Simulation summary

r2SCAN on r2SCAN+rVV10 geometries predicts that intact adsorbed PF3 on bare Cu(111) (coverage 1.14 per nm²) has a work function with the adsorbate of 4.81 eV.